At the r²SCAN+rVV10 level, tetragonal LiIn5Te8 (lithium indium telluride) (P-42m, #111) shows a total magnetic moment per atom of 0.00 Bohr magnetons per atom.
According to a calculation of effective masses (r²SCAN on HSE06's structure, without spin-orbit coupling), rhombohedral ZnGa2GeO6 (R3, #146) has an avg. mh* of 3.34 m0, a m*_DOS,e of 0.26 m0, a m*e along the lightest axis of 0.26 m0, an effective electron mass mn* in the direction of largest mass of 0.26 m0, a vertical energy gap from the conduction band edge to the next band up of 3.84 eV and a hole DOS mass of 8.01 m0.
According to HSE06, Rb2AgRhF6 (Fm-3m) has a calculated band gap Eg of 3.81 eV.
In experiments on Al2S3 (α, P61), the band gap is 4.1 eV (300 K). According to HSE06, rhombohedral aluminium sulfide (R-3c, #167) has a calculated direct band gap of 3.69 eV.
At the r2SCAN level, rhombohedral CaGa2F6 (calcium gallium fluoride) (R-3, #148) shows a ΔEf of -3.08 eV/atom.
According to an independent-particle absorption spectrum (r²SCAN, shifted to G0W0's gap), orthorhombic arsenic dioxide (Pnma, #62) has a Δn at 230 nm of 0.039, a refractive index n (λ = 230 nm) of 1.96 and a calculated energy of the absorption threshold above the fundamental gap of 0.15 eV.
At the HSE06 level, cubic Cs2ThCl6 (cesium thorium chloride) (Fm-3m, #225) shows a calculated direct band gap of 6.39 eV.
According to r²SCAN+rVV10, cubic CsHgScI6 (cesium mercury scandium iodide) (F-43m, #216) has a total magnetic moment per atom of 0.00 Bohr magnetons per atom.